Calculated properties

* tetragonal KSrCa3Co8GaGe7 (P4/nmm, #129), (001) surface plane: r2SCAN+rVV10 work function φ 2.39 eV
* tetragonal ordered KTa0.5Nb0.5O3 (P4/mmm, #123): HSE06 net spin moment 0.00 μ_B/atom